Computed values

## trigonal BaFeS2O8 (space group P-3m1), [0001] axis strained uniaxially by -1.5%
DFT (PBEsol) results
volume: 14.1 Å³/atom

## LiZn2AlSe4 (space group I-4)
hybrid DFT (HSE06) results
volume: 23.0 Å³/atom